DFT results

crystal  case  theory  remark  ¹⁷O quadrupole coupling C_Q (eQV_zz/h) [MHz]
a-GaZnO (Ga:Zn = 2:1)  O atom (bonded to 3 Ga and 1 Zn; 2.95 Å from the defect) at interstitial H (charge -1; as H on metal; nearest metals Ga at 1.5 Å, Zn at 2.4 Å, Ga at 2.5 Å, Ga at 2.9 Å and Ga at 3.3 Å)  LAK on r2SCAN geometries  such values missed their lab check; a learned potential made the glass; usually not the lowest form at this charge  -2.64
a-InZnO (In:Zn = 2:1)  O atom (bonded to 4 In; 3.93 Å from the defect) at interstitial H (charge +1; as a hydroxyl; nearest metals Zn at 2.3 Å, Zn at 2.4 Å, In at 2.7 Å, Zn at 2.9 Å and In at 2.9 Å)  LAK on r2SCAN geometries  such values missed their lab check; a learned potential made the glass  -2.30